Simulation summary

optB86b-vdW predicts that rhombohedral Ag1 Ba2 F1 O2 (space group R3̄m) has an electron effective mass of 0.97 mₑ.
vdW-DF3-opt2 gives trigonal Ca2 Mg1 Se3 (space group P3̄m1) an electron effective mass of 0.42 mₑ.
DFT (LDA) predicts that cubic Cu1 Mo1 Nb1 Zr1 (space group F4̄3m) (constrained to the ZrNbMoIr lattice) has a calculated band gap of 0.00 eV.
HSE06+D3 gives trigonal As2 H2 O6 Zr1 (space group P3̄m1) a lowest optical phonon frequency at Γ (imaginary shown as negative) of -78.81 cm^-1.
DFT (LDA) gives hexagonal Au2 Cu3 In1 (space group P6̄2m) an enthalpy of formation of 0.00 eV atom⁻¹.
hybrid DFT (HSE06) predicts that RuCu3Al4 (space group Cmmm) (remark: without LO-TO splitting) has a highest phonon wavenumber at q = 0 (without LO–TO splitting) of 385 cm^-1.
DFT (r2SCAN) gives cubic Ir2 Si1 (space group Fm3̄m) a density of 15.52 g/cm3, an average nearest-neighbor distance of 2.429 Å, a lattice constant a of 5.610 Å and an avg. NN distance at the Ir site (10 neighbors) of 2.655 Å. Experimentally, Ir2 Si1 (Pnma) has a density of 17.066 g/cm³ (X-ray).
PET-OMat-S (machine-learned potential) predicts that KMoCl6 (space group R-3) (remark: without LO-TO splitting) has a highest phonon wavenumber at q = 0 (without LO–TO splitting) of 344 cm^-1.
DFT-PBEsol predicts that tetragonal Cu2 Pt1 Ti1 (space group P4/mmm) has an electronic density of states near the Fermi level (within about 0.2 eV) of 1.308 states/eV per atom, an average Fermi velocity of 2.315 10⁵ m/s, a G_VRH of 36.18 GPa, a Hill-averaged Young's modulus of 101.9 GPa, a c11 of 225.3 GPa and a c12 of 198.4 GPa.
DFT-PBEsol gives rhombohedral Au1 Ca2 N1 (space group R3m) a lowest optical phonon frequency at Γ (imaginary shown as negative) of 78.99 cm^-1.
DFT (r2SCAN) predicts that tetragonal Ag1 Cs1 Mg1 Te2 (space group I4̄m2) has an electron effective mass of 0.20 mₑ.
DFT (r2SCAN) gives cubic F6 Mn1 Sn1 (space group Fm3̄m) (remark: not the ground state; doubtful) a reciprocal of the direction-averaged inverse hole effective mass of 2.048 mₑ.
DFT (r2SCAN) gives orthorhombic Ag2 Cu2 La1 Lu1 Zn6 (space group Imm2) (-0.8% equibiaxial strain in (010)) a volume of 17.0 Å^3/atom.
GLLB-SC predicts that γ-P₃N₅ (-3% [100] uniaxial strain) has a calculated band gap of 5.02 eV. When P3N5 (amorphous) is measured, the optical gap is 5.1 eV (film, approximate value).
DFT (r2SCAN) predicts that hexagonal Co4 Ni1 Pt1 (space group P6/mmm) (remark: without LO-TO splitting) has a highest phonon wavenumber at q = 0 (without LO–TO splitting) of 292 cm^-1.
DFT (r2SCAN) predicts that rhombohedral Cd6 S7 Zn1 (space group R3m) has a volume of 24.5 Å^3/atom.
DFT (r2SCAN) gives triclinic Al1 C2 Cs1 O1 S5 (space group P1) an enthalpy of formation of -0.62 eV atom⁻¹.
hybrid DFT (HSE06) predicts that CaZn2As2 (space group P-3m1) has a calculated band gap of 1.25 eV.
DFT (r2SCAN) gives monoclinic Al1 B1 Ga2 N3 Sb1 (space group Pm) (constrained to the Ga₂BAlN₃As lattice) (remark: without LO-TO splitting) a highest phonon wavenumber at q = 0 (without LO–TO splitting) of 945 cm^-1.
DFT (r2SCAN) gives monoclinic Ga1 In1 S2 Te1 (space group Cc) a maximum zone-centre vibrational frequency of the computational cell of 381.9 cm^-1 and a ΔE_mix vs. Cc Ga₂S₂Te and Cc In₂S₂Te of 10.66 meV/atom.
hybrid DFT (HSE06) gives monoclinic Ag1 Cs1 Li2 S4 Sn2 (space group Cm) (constrained to the CsKLi₂Sn₂S₄ lattice) (remark: without LO-TO splitting) a highest phonon wavenumber at q = 0 (without LO–TO splitting) of 467 cm^-1.
DFT-PBEsol gives tetragonal Co2 Hf1 Si2 (space group I4/mmm) a lattice constant a of 3.689 Å, a unit-cell edge length c of 9.522 Å, a density of 9.035 g/cm3, an average nearest-neighbor distance of 2.342 Å, a minimum distance from Co to its nearest neighbors of 2.214 Å and a longest center-to-vertex distance in the Co coordination polyhedron of 2.214 Å.
DFT (r2SCAN) gives HgMn3Se3Te (space group P3m1) (remark: not the ground state) an enthalpy of formation of -0.67 eV atom⁻¹.
DFT-PBEsol gives cubic Mg1 Pd4 Y1 (space group F4̄3m) a volume of 17.3 Å^3/atom.